When Ag4In4Se3S5 [P1] is calculated with MACE-MPA-0 (machine-learned potential), the shear modulus (Hill average) is 13.04 GPa, the Young's modulus (Hill average) is 35.68 GPa, the highest zone-centre vibration of the computed cell is 298.1 cm⁻¹, the energy of mixing from AgInS2 and AgInSe2 in the Pna21 structure is 3.736 meV/atom, the Poisson's ratio (Hill average) is 0.368 and the longitudinal speed of sound in a polycrystal is 3.538 km/s.
We ran EAM (force field) on the Fe-Co-Pt-Ni compound Fe5Co3PtNi [P4mm] (remark: doubtful: it relaxed to a cell whose proportions differ from the given one's by over 8%) and found that its shear modulus (Hill average) is 68.49 GPa, its Young's modulus (Hill average) is 183.6 GPa, its elastic constant C11 is 232.2 GPa, its elastic constant C12 is 178.3 GPa, its elastic constant C13 is 171.2 GPa and its elastic constant C33 is 218.9 GPa.
When YHOS [P21/m] is calculated with PBEsol, the shear modulus (Hill average) is 32.06 GPa, the Young's modulus (Hill average) is 84.09 GPa, the Poisson's ratio (Hill average) is 0.311, the longitudinal speed of sound in a polycrystal is 5.537 km/s, the transverse speed of sound in a polycrystal is 2.898 km/s and the elastic Debye temperature is 391.3 K.
When the Ag-Cu compound Ag7Cu3 [P4/mmm] is calculated with EAM (force field), the shear modulus (Hill average) is 30.74 GPa, the Young's modulus (Hill average) is 84.54 GPa, the elastic constant C11 is 151.3 GPa, the elastic constant C12 is 77.92 GPa, the elastic constant C13 is 107.3 GPa and the elastic constant C33 is 127.4 GPa.
When Cu2AgTaSSe3 [Cm] is calculated with PET-OMat-S+D3(BJ) (machine-learned potential), the shear modulus (Hill average) is 17.74 GPa, the Young's modulus (Hill average) is 45.62 GPa, the highest zone-centre vibration of the computed cell is 380.4 cm⁻¹, the energy of mixing from Ag3TaSSe3 and Cu3TaSSe3 in the R3m structure is -6.109 meV/atom, the Poisson's ratio (Hill average) is 0.286 and the longitudinal speed of sound in a polycrystal is 3.101 km/s.
When V2WMo2 [R-3m] is calculated with MACE-MPA-0 (machine-learned potential), the shear modulus (Hill average) is 93.26 GPa, the Young's modulus (Hill average) is 252.0 GPa, the elastic constant C11 is 391.0 GPa, the elastic constant C12 is 207.0 GPa, the elastic constant C13 is 236.7 GPa and the elastic constant C33 is 397.9 GPa.
When CdCo3O4 [Pm-3m] is calculated with PET-OMat-S (machine-learned potential) (remark: not the ground state), the shear modulus (Hill average) is 58.05 GPa, the Young's modulus (Hill average) is 154.4 GPa, the highest zone-centre vibration of the computed cell is 525.8 cm⁻¹, the energy of mixing from CdO and CoO in the Fm-3m structure is 112.2 meV/atom, the Poisson's ratio (Hill average) is 0.330 and the longitudinal speed of sound in a polycrystal is 5.867 km/s.
We ran EAM (force field) on MgZr3 [R-3m] and found that its shear modulus (Hill average) is 28.71 GPa, its Young's modulus (Hill average) is 77.53 GPa, its elastic constant C11 is 141.6 GPa, its elastic constant C12 is 69.85 GPa, its elastic constant C13 is 51.31 GPa and its elastic constant C33 is 147.5 GPa.